## chalcopyrite silver selenogallate (space group I-42d), uniaxial ε_[100] = +1.6%, ε⊥ = 0
PBE0@PBE results
calculated E_gap: 1.85 eV
observed: unstrained AgGaSe2 (I-42d): band gap 1.83 eV (direct)

## CsScBr2Cl (space group P4/mmm), +0.75% (110) biaxial strain
DFT (PBEsol) results
εzz (z normal to the (110) plane): -0.640 %

## CaHg2Sb2 (space group I4/mmm), P = 4 GPa
DFT (PBEsol) results
remark: doubtful
V/N: 25.4 Å³/atom

## rubidium hydroxide (space group P2_1/m), +1.5% (010) biaxial strain
DFT (PBEsol) results
calculated smallest direct gap: 3.179 eV

## BaTi2SnS6 (space group P4/mmm)
DFT (PBE) results
crystal density: 4.109 g/cm3
average nearest-neighbor distance: 2.579 angstrom
lattice parameter along the a axis: 4.805 angstrom
unit-cell edge length c: 9.525 angstrom
average Ba-site bond length (12 nearest neighbors): 3.434 angstrom

## SrAg2Sn2 (space group I4/mmm)
DFT-LDA results
electronic DOS in a window of about ±0.2 eV centered on the Fermi energy: 0.316 states/eV per atom

## ScInAlN3 (space group P-3m1)
DFT (PBE) results
Debye characteristic temperature from elastic data: 688.5 K

## GeSi2 (space group I-4m2), -1% uniaxial strain along [001]
PET-OMAD-S (machine-learned potential) results
E_strain: 0.593 meV per atom
tension-positive uniaxial stress: -0.893 GPa